DFT results

We ran HSE06 hybrid DFT on the C(N) defect in ordered In₁.₅Ga₁.₅NAs₂ (Cm) (1 out of 6) (remark: doubtful: the cell isn't fully relaxed) and found that its substitution energy E_sub is 2.00 eV.
When the Pt(Pd) defect (10-fold site) in Ti₃Co₂Pd₂As₄ (Pm) (1 out of 6) is calculated with PET-OMAD-S (machine-learned potential), the substitution energy E_sub is 0.08 eV.
When the Cl(O) defect in SrLa₂AlO (P2/m) (1 out of 6) is calculated with DFT (PBEsol), the substitution energy E_sub is 3.56 eV.
When the Ti(Ta) defect in TaW₄Mo (P2₁/m) (1 out of 4) is calculated with r2SCAN-L (remark: doubtful: it includes the strain energy of another functional's geometry), the substitution energy E_sub is -0.05 eV.
We ran HSE06 hybrid DFT on the B(C) defect in Y₃AlC (Pm3̄m) (1 out of 8) (remark: doubtful: it includes the strain energy of another functional's geometry) and found that its substitution energy E_sub is 1.77 eV.
We ran r2SCAN meta-GGA on Mn substituting for Fe in Fe4PtPd (F-43m) (1 in 16) (remark: doubtful) and found that its substitution energy E_sub is 0.25 eV.
When the Al(Ni) defect in nickel cobaltite (I4₁/amd) (1 out of 4) is calculated with vdW-DF (remark: doubtful: it includes the strain energy of another functional's geometry), the substitution energy E_sub is -4.59 eV.
We ran DFT (PBEsol) on Se substituting for P in Ca2Cu4Si3P (P4mm) (1 in 4) and found that its substitution energy E_sub is 0.29 eV.
We ran PET-MAD-S 1.6 (machine-learned potential) on the Li(Mg) defect in CaMgLaAg (P4mm) (1 out of 8) and found that its substitution energy E_sub is 0.20 eV.
When the Pd(Pt) defect (4-fold site) in Sr₂MnPt₃Si₄ (C222) (1 out of 9) is calculated with PET-OMat-S (machine-learned potential), the substitution energy E_sub is 0.51 eV.
When the Ta(Ti) defect in TiMo₄ (R3̄m) (1 out of 7) is calculated with r2SCAN meta-GGA, the substitution energy E_sub is 0.10 eV.
When the Ca(Ga) defect (site 2 of 2) in SrGa₄O₇ (C2/c) (1 out of 8) is calculated with MACE-MPA-0+D3(BJ) (machine-learned potential), the substitution energy E_sub is -0.07 eV.